Calculated properties

According to r2SCAN, with independent particles, Ag8Zn2Ga intermetallic (C2/m) has a film k at 193 nm of 1.29, a refractive index n of the film at 193 nm of 1.07 and a film thickness required to reach an optical density of 3 at 193 nm of 87 nm. According to HSE, Ga2GeO5 (P-1) has a calculated band gap of 4.67 eV. According to HSE, KAlF4 (potassium aluminium tetrafluoride) (P21/m) has a calculated band gap of 9.42 eV. According to HSE06 with spin-orbit coupling, on the junction's k-mesh, K2PbO2 (P-1) has a calculated band gap of the junction material with spin-orbit coupling of 2.72 eV. According to r²SCAN, a (21-30)-oriented surface of manganese aluminum silicide (MnAl2Si) (P63/mmc) has an E_vac − E_F of 4.43 eV. According to DD-r2SCANH with spin-orbit coupling, Ga2Si2O7 (C2/c) has a calculated band gap of 8.01 eV. At the harmonic phonons in HSE06 (as a correction to r2SCAN's) level, RaF2 (radium difluoride) (Fm-3m) shows a first moment of the normalized HSE06 phonon DOS of 159 cm-1, a HSE06 zero-point energy of 29.5 meV atom⁻¹, a lowest HSE06 phonon frequency among modes that double the primitive cell (negative if imaginary) of 50.6 cm-1 and a maximum phonon frequency (HSE06) of 306 cm-1. At the r2SCAN+rVV10 level, a (11-20)-oriented surface of Ca3UO6 (tricalcium uranate) (R-3) shows a γ_surf of 1.17 J/m^2. According to r²SCAN, FeCo5Ga4 intermetallic (P4/mmm) has a modulus of rigidity of 96 GPa and a Young's modulus of 247 GPa. At the r²SCAN level, lithium beryllium nitride (LiBeN) (P21/c) shows an electronic dielectric permittivity ε_el (r2SCAN meta-GGA) of 4.11. At the r²SCAN level, the (025) surface of Hf4ZrN6 (Cmcm) shows a γ_surf of 1.88 J/m^2. According to r²SCAN, Y2AgAl3 intermetallic (R-3m) has a root-mean-square band velocity at E_F of 5.36 10⁵ m/s, an a-axis plasma frequency of 4.42 eV, a plasma frequency ω_p along b of 4.42 eV and a plasma frequency ω_p along c of 4.85 eV. At the HSE level, strontium zinc oxide (SrZn2O3) (Cmc21) shows an electron complexity factor (HSE06) of 1, a HSE06 electron effective mass along the lightest direction of 0.34 m_e, a m_e* (HSE06, heaviest direction) of 0.34 m_e, a minimum same-k energy spacing from the lowest conduction band to the next near the conduction band minimum in HSE06 of 2.7 eV, an assured electron Fermi-surface complexity factor N_v*K* at the HSE06 level of 1 and an assured electron DOS mass m_de calculated with the HSE06 hybrid functional of 0.33 m_e. According to MPB, on r2SCAN with the gap of HSE06, LiBeAs (P4/nmm) has a minimum pitch between two waveguides at 1550 nm of 1237 nm. According to r²SCAN, a (121)-oriented surface of YCu2 intermetallic (Imma) has a γ_surf of 1.23 J/m^2. According to r²SCAN, the (0001) surface of V4InAlC2 (P-6m2) has an E_vac − E_F of 4.42 eV.